gaseous IrCp(NH3), name: ammine(cyclopentadienyl)iridium by binary-encounter-Bethe (BEB) theory on Hartree-Fock orbitals with an ωB97M-V threshold (remark: not checked against measurements) → total cross section for ionization by electron impact at 8 eV 0.824 Å², total cross section for ionization by electron impact at 10 eV 2.19 Å²
θ-TaN(0001) capped by a complete NH layer in place of the next N plane, reaction N-Ta(NtBu)(NEt2)2* + H → N-Ta(NtBu)(NEt2)(NEtCHMe)* + H2 (hydrogen abstraction by a radical; following N-H* + Ta(NtBu)(NEt2)3 → N-Ta(NtBu)(NEt2)2* + HNEt2; the grafted Ta is bonded to one N of the surface), surface cell area 0.89 nm² by rev-vdW-DF2//r2SCAN+rVV10 (remark: not checked against measurements; a structure isn't fully relaxed; its electronic state is in doubt) → reaction energy with both reactants and products at infinite separation -1.05 eV, energy of the separated products relative to the separated reactants, at the best site found -2.22 eV, E(adsorbed products) − E(separated reactants), before desorption -1.08 eV
clean Mo(110) surface, band of the antisymmetric C-H stretch of CH3 bonded to Al (2 modes per cell) at the reacting site after the step AlMe3 → AlMe2* + Me*, 1.1 nm² supercell by rev-vdW-DF2 (remark: the product may have lower forms) → ⟨d⟩ of the stretching bonds 1.103 angstrom
bare Ni(111) surface, ordered monolayer of the phosphonic acid C18H39O3P (R-PO(OH)2 → RPO3* + H2, R = octadecyl), coverage 4.81 molecules nm⁻², 1 per surface cell by rev-vdW-DF2 (remark: this kind of calculation missed its lab check; such changes were mostly too negative) → work function change upon coating -1.24 eV
Si–N bond scission in aqueous Si(CH3)2(NH2)-NHSiH3, a molecular model of SiCN, by H2O with the aid of NH3, plus 3 explicit H2O, etchant conc. 1 M, proceeding associatively by ωB97M-V/C-PCM//B3LYP-D4 (remark: this method missed its lab check; ωB97M-V's Si-N barriers are far below those from measured etch rates) → Δ‡G at 25 °C (greatest increase from the reactants or any preceding local minimum) 102.4 kJ/mol, base-10 logarithm of the per-bond Eyring rate in s⁻¹ at 25 °C and an etchant concentration of 1 mol L⁻¹ -5.1
amorphous ternary oxide containing gallium and zinc in a mole ratio of 1 to 5, O atom (bonded to 4 Zn; 3.25 Å from the defect) at interstitial H (charge -1; as a hydroxyl; nearest metals Zn at 2.3 Å, Zn at 2.4 Å, Zn at 2.5 Å, Ga at 2.5 Å and Zn at 2.7 Å) by HSE06 on r2SCAN geometries (remark: such values missed their lab check; a learned potential made the glass; metals trap two of the electrons, and in HSE06 such forms are almost never as stable as charge +1; includes a lasting rearrangement of the glass) → ¹⁷O C_Q 1.17 MHz
bare InAs(110), band of the rock of CH3 bonded to N (the lower in wavenumber of 2 such; 3 modes per cell) at the reacting site after the step SiMe3(NMe2) → SiMe3* + NMe2*, 1.6 nm² cell by r2SCAN+rVV10 (remark: the product may have lower forms) → ω_harm (lowest mode of the band) 1072 cm-1, harmonic vibrational frequency of the band's highest mode 1136 cm-1
gas-phase dissociative ionization e⁻ + Ge(hmds)(OH) → Ge(OH) + hmds⁺ (rearranged) + 2 e⁻, hmds: bis(trimethylsilyl)amido by r2SCAN-D4//ωB97X-D3(BJ) (remark: not checked against measurements) → 0 K thermochemical limit for the reaction 9.50 eV